First-principles data

According to HSE06, BaAu₂AgGa(1 0 0) in I4̄m2 (8.9 Å film) (remark: doubtful: it includes the strain energy of another functional's geometry) has a surface energy of 0.67 J/m².
At the MACE-MPA-0 (machine-learned potential) level, Cu₃Si₂(0001) in R3̄m (9.8 Å film) shows a surface energy of 1.29 J/m².
According to HISS, the (110) surface of NbNi2Al in P4/mmm (9.8 Å film) (remark: doubtful: it includes the strain energy of another functional's geometry) has a surface energy of 2.22 J/m².
At the PBEsol level, Rb₂CdSbH(0 1 0) in P2₁/m (9.4 Å film) shows a surface energy of 0.29 J/m².
According to PBEsol, Zr₂Zn₃(0 0 1) in Cmcm (6.3 Å film) has a surface energy of 1.75 J/m².
At the PBEsol level, the (100) surface of UBN in Cmcm (7.1 Å film) shows a surface energy of 2.81 J/m².
According to SevenNet-0 (machine-learned potential), AlB₂(112̄0) in P6/mmm (4.5 Å film) has a surface energy of 1.64 J/m².
At the MS-PBEl level, the (100) surface of Ba2O in P4/nmm (5.1 Å film) (remark: doubtful: it includes the strain energy of another functional's geometry) shows a surface energy of 0.18 J/m².
According to HSE06, ordered K₀.₄Li₀.₆Br(0 1 0) in C2/m (6.3 Å film) has a surface energy of 0.21 J/m².
At the r2SCAN level, Fr₂NiCl₆(1 1 0) in Fm3̄m (3.6 Å film) shows a surface energy of 0.15 J/m².
At the PET-MAD-S 1.6 (machine-learned potential) level, CaAu₄Cd₂(1 0 0) in I4/mmm (7.1 Å film) shows a surface energy of 1.03 J/m².
At the r2SCAN level, MnPbTeO₆(112̄0) in P312 (7.7 Å film) (remark: not the ground state) shows a surface energy of 1.16 J/m².
At the PET-MAD-S 1.6 (machine-learned potential) level, TiMoSi₄(0 0 1) in C2/m (14.1 Å film) shows a surface energy of 1.51 J/m².
At the BEEF-vdW level, Rh₄PtAl₅(1 1 0) in P4/mmm (6.2 Å film) (remark: doubtful: it includes the strain energy of another functional's geometry) shows a surface energy of 1.74 J/m².
According to r2SCAN, V₄InC₂Sb(112̄0) in P6̄m2 (6.1 Å film) has a surface energy of 1.97 J/m².
At the N12-SX level, the (110) surface of RaO in Fm-3m (22.1 Å film) (remark: doubtful: it includes the strain energy of another functional's geometry) shows a surface energy of 0.65 J/m².
At the HSEsol level, Au₄Si(1 1 0) in I4̄2m (12.0 Å film) (remark: doubtful: it includes the strain energy of another functional's geometry) shows a surface energy of 1.06 J/m².
According to HSE06, Y₄Au₅In(1 1 0) in P4/mmm (10.0 Å film) (remark: doubtful: it includes the strain energy of another functional's geometry) has a surface energy of 0.91 J/m².
At the PBEsol level, In₂SnTeO₈(0 1 0) in Cmmm (7.0 Å film) shows a surface energy of 0.47 J/m².
At the PET-OMat-S (machine-learned potential) level, TiVAl₂(1 0 0) in I4/mmm (9.6 Å film) shows a surface energy of 1.68 J/m².
According to PET-OMAD-S (machine-learned potential), Ti₅AlSb₂(1 0 1) in I4/mcm (4.6 Å film) has a surface energy of 1.53 J/m².
At the BEEF-vdW level, HfNiGe(101̄0) in P6₃mc (14.0 Å film) (remark: doubtful: it includes the strain energy of another functional's geometry) shows a surface energy of 2.12 J/m².
According to MACE-MPA-0 (machine-learned potential), Ag₂SnSe₃(0 1 0) in Fdd2 (19.2 Å film) has a surface energy of 0.29 J/m².
According to PET-OMAD-S (machine-learned potential), LaScZn₂(1 1 0) in P4/mmm (7.3 Å film) has a surface energy of 0.93 J/m².
At the PBEsol level, BaY₂NiO₅(1 0 0) in Immm (7.5 Å film) (remark: not the ground state) shows a surface energy of 1.21 J/m².
At the HSE06 level, Y₆RuSb₂(101̄0) in P6̄2m (21.1 Å film) (remark: doubtful: it includes the strain energy of another functional's geometry) shows a surface energy of 0.79 J/m².
According to PBEsol+D3(BJ)-ATM, the (10-10) surface of UPtSn in P-62m (12.6 Å film) has a surface energy of 1.98 J/m².
At the MS0 level, GaBNP(112̄0) in P3m1 (9.5 Å film) (remark: doubtful: it includes the strain energy of another functional's geometry) shows a surface energy of 1.05 J/m².
According to r2SCAN+SOC, the (110) surface of Pd5Ag3 in Fmmm (11.4 Å film) (remark: doubtful: it includes the strain energy of another functional's geometry) has a surface energy of 1.28 J/m².
According to PET-OMat-S (machine-learned potential), the (11-20) surface of KLiS in P63/mmc (8.3 Å film) has a surface energy of 0.45 J/m².
According to HISS, FeAsSe(0 1 0) in P2₁/c (11.6 Å film) (remark: doubtful: it includes the strain energy of another functional's geometry) has a surface energy of 1.11 J/m².
According to r2SCAN, AuSnAs(112̄0) in P3m1 (9.8 Å film) has a surface energy of 0.63 J/m².